With r²SCAN-D4//ωB97X-D3(BJ), we obtain for the gas-phase proton-transfer reaction Ta(CH3)3Cl2 + CH3SH → Ta(CH3S)(CH3)3Cl + HCl (remark: the same calculation in ωB97M-V missed its lab check on activation energies) an enthalpic barrier at 298 K from infinitely separated reactants along the singlet reaction path of 65.4 kJ mol⁻¹.
With PBEsol on HSE06 geometries, we obtain for Pd on Al's site in wurtzite AlN [P63mc] (charge +2, spin 1/2, about Cs symmetry) a total spin-up minus spin-down population of the Al atoms of 0.05 electrons, a total spin-up minus spin-down population of the N atoms of 0.60 electrons and a total spin-up minus spin-down population of the Pd atoms of 0.34 electrons.